| crystal | symmetry | theory | result |
|---|---|---|---|
| Ga2AgPd2 | P4/mbm, no. 127 | DFT (r2SCAN) | unscreened free-electron (Drude) plasma energy 5.69 eV; lowest unscreened intraband plasma energy over electric-field directions 5.39 eV; lowest bulk plasmon energy 12.35 eV; percentage of solar radiation absorbed by an opaque slab 40 %; luminous transmittance of a 10 nm thick film 27 %; width of the hyperbolic region 0.00 eV |
| Cr2AgTbO8 | I-4m2, no. 119 | DFT (r2SCAN) | energy separation between the two highest valence bands 0.34 eV |
| PdCa3Ba | Pm-3m, no. 221 | DFT (r2SCAN) | lightness in the CIE L*a*b* color space 76; CIELAB red-green coordinate a* 5; CIE 1976 b* coordinate -1; C*_ab 5 |
| OsNiAc2O8 | P-1, no. 2 | r2SCAN+U | average electron effective mass 1.60 m_e |
| InCdCsAs2 | C2/m, no. 12 | r2SCAN + spin-orbit coupling | E_g (r2SCAN+SOC) 0.60 eV |
| ErIBr2 | C2/m, no. 12 | r2SCAN+rVV10 shifted to the HSE06 gap | refractive index n (λ → ∞) 1.95; ε_∞ 3.78; refractive index at 589 nm 2.00; zero-frequency electronic birefringence Δn(0) 0.065; refractive-index anisotropy at 589 nm 0.078; Abbe number V_d 23 |
| Ga5Ba5As | P-6m2, no. 187 | DFT (r2SCAN) | occupation n_5p per Ba atom 5.9; occupied Ba 5p band center relative to the Fermi level -14.52 eV; occupation n_4s per Ga atom 1.2; occupied Ga 4s band center relative to the Fermi level -6.13 eV; occupation n_4p per Ga atom 2.6; occupation n_4s per As atom 1.8 |
| V3AlO6 | C2, no. 5 | r2SCAN+U | energy separation between the spin-up and spin-down valence band maxima 0.33 eV; conduction band edge splitting ΔE_c between spin channels 0.79 eV |